Simulation summary

Sc₃InAlN₅ (space group No. 160), +1% equibiaxial strain in (0001) | PBEsol | directionally averaged hole effective mass (harmonic mean) 0.579 m₀ | E_strain 3.120 meV atom⁻¹ | mean in-plane normal stress in the tension-positive convention 4.742 GPa
SnSi₁₁ (space group No. 8) | LDA (remark: doubtful: the gap is so narrow that the bands may be crossed or inverted) | calculated direct gap E_g,dir 0.050 eV